## cubic indium oxide, substitutional Ir on the In site (Ir_In), charge +2, spin 1, on the In site with 6 O at a mean 2.18 Å, about Ci symmetry, nucleus: In with 6 O at 2.12 to 2.28 Å, 3.37 Å from the atom with the most spin, mean of 2 alike
HSE06 results
indium-115 quadrupole coupling constant eQV_zz/h: 161 MHz
η: 0.56
spin density integrated over the atom's Voronoi cell: -0.001 electrons
s-projected spin magnetization within the atom's PAW sphere: -0.001 electrons

## C on O's site in a stack of amorphous HfO2 between TiN(001) electrodes, 2.3 Å from the electrode's outer plane at interface 1, at a site bonded to 2 Hf + 1 Ti, 8.6×10¹³ per cm²
HSE06 results
remark: one site in one model; includes another atom's leaving its site; includes a wider rearrangement of the stack; far spins add noise; not checked against measurements
ΔE_form (Fermi level of the electrode, bulk graphite and O2 molecule references): 4.58 eV

## a Ge vacancy near the interface of HfO2 on Ge(001), 1.8 Å into the Ge from interface 1, the upper (001) face of Ge against HfO2, at a site bonded to 4 Ge
HSE06 results
remark: one site in one model; the defect moves or rebonds away from this site
total spin magnetic moment (q = +2): 0.00 μB
shortest distance between Ge atoms on opposite sides of the vacancy, charge state +2: 3.38 Å

## gaseous CuC14H25N2O in the saturated vapor over solid Cu2(C14H25N2O)2 (C14H25N2O has SMILES COC(=NC1CCCCC1)[N-]C1CCCCC1), molecular crystal, space group P21/c, Z = 2 in the primitive cell
r²SCAN-D4//rev-vdW-DF2 results
remark: the same calculation in rev-vdW-DF2 missed its lab check on differences between like compounds; melting and decomposition are ignored; this method overstates metal-organics' vapor pressures, on average over tenfold; a very soft mode may overstate the entropy and pressure
vapor mole fraction yi at P_sat = 1 Torr: 1.1e-20